TlTaF6 [R-3], neutral interstitial H atom, 32-atom cell, from the pure elements by N12 (remark: doubtful: it includes the strain energy of another functional's geometry) -> defect formation enthalpy ΔHf 2.30 eV
dicobalt germanide [P4/nmm], neutral interstitial B atom, 24-atom cell, Co-rich by DFT-PBEsol -> defect formation enthalpy ΔHf 0.41 eV